Computed values

- chlorine substituting for oxygen in amorphous InGaZnO$_{4}$ with a low density of 5.53 g/cm³, O site, d(Ga–O) = 1.81, 1.90 Å and d(In–O) = 2.14 Å in the defect-free cell: r2SCAN meta-GGA (remark: a learned potential made the glass; not checked against measurements; one site in one model) reaction energy for filling the oxygen vacancy with ½Cl$_{2}$ (charge state 0 → +1, Fermi level at the CBM, negative if favorable) -2.21 eV, reaction energy for filling the oxygen vacancy with ½Cl$_{2}$ (charge state +2 → +1, Fermi level at the CBM, negative if favorable) -1.51 eV